Pt₃Ni₇ (C2/m, monoclinic) was studied in PBEsol, where its lowest optical phonon at the zone centre (negative if imaginary) equals 86.21 cm⁻¹. A (110)-oriented surface of LaYAg₂ (P4/mmm, tetragonal) (7.7 Å thick) was studied in SCAN+rVV10, where its calculated band gap equals 0.00 eV. Ni₂Ag₂In₅Bi (P3m1, trigonal) was studied in MS-PBEl, where its density of states within about 0.4 eV of the Fermi level equals 0.420 states/eV per atom. Within WC, the (101) surface of Rb2TeCl6 (I4/m) (5.9 Å film) (remark: doubtful: it includes the strain energy of another functional's geometry) is found to have a surface energy of 0.04 J/m2.